{"compound": "CuAgSi2N2O2", "space_group": "No. 6", "method": "PBEsol+D3", "average electron effective mass [m0]": 0.36}
{"compound": "In4GaAl3As8", "space_group": "No. 119", "method": "PBEsol", "average electron effective mass [m0]": 0.03}
{"compound": "Li2SrTiO4", "space_group": "No. 121", "method": "PBEsol", "average electron effective mass [m0]": 2.51}
{"compound": "Na2Al2SSe3", "space_group": "No. 5", "method": "TASK", "average electron effective mass [m0]": 0.48}
{"compound": "ScZnAsO", "space_group": "No. 166", "method": "BLYP", "average electron effective mass [m0]": 1.08}
{"compound": "PbB2SiO6", "space_group": "No. 148", "method": "AK13", "remark": "doubtful", "average electron effective mass [m0]": 1.76}
{"compound": "Cs3KRb2Au3I3", "space_group": "No. 8", "method": "PBEsol", "remark": "doubtful", "average electron effective mass [m0]": 0.38}
{"compound": "Ra2TlTaO6", "space_group": "No. 225", "method": "PBEsol", "average electron effective mass [m0]": 0.34}
{"compound": "Ba2Y2O5", "space_group": "No. 12", "method": "PBEsol", "average electron effective mass [m0]": 0.69}
{"compound": "dilithium cyanamide (Li2CN2)", "space_group": "No. 139", "method": "AM05", "average electron effective mass [m0]": 0.93}
{"compound": "CsSr2O6I", "space_group": "No. 148", "method": "r²SCAN+D4", "average electron effective mass [m0]": 0.56}
{"compound": "indium orthoarsenate (InAsO4)", "space_group": "No. 65", "method": "r2SCAN", "average electron effective mass [m0]": 0.20}